Computed values

[r²SCAN] cubic perovskite KNiF3, biaxially strained by +1.5% in the (001) plane: highest Γ-point phonon frequency of the simulation cell = 521.6 cm^-1, maximum atom-resolved spin moment = 1.681 μB, E(ε) − E(0) = 3.284 meV per atom, ⟨σ_∥⟩ (tension positive) = 2.649 GPa [measured: unstrained KNiF3 (perovskite, Pm-3m): ordered moment = 2.2 μB (for Ni)]
[GGA-PBEsol] GaNbO4 (space group Cmmm): highest Γ-point phonon frequency of the simulation cell = 797.3 cm^-1, reciprocal of the direction-averaged inverse hole effective mass = 1.737 m_e
[PET-OMAD-S (machine-learned potential)] YSc2AlN4 (space group Cccm): highest Γ-point phonon frequency of the simulation cell = 692.8 cm^-1, energy per atom referenced to the I4/mmm atomic arrangement = 21.87 meV per atom
[PET-OMat-S (machine-learned potential)] Cu3TaAs2I2 (space group Imm2): highest Γ-point phonon frequency of the simulation cell = 248.4 cm^-1, energy per atom referenced to the Cmm2 atomic arrangement = 191.0 meV per atom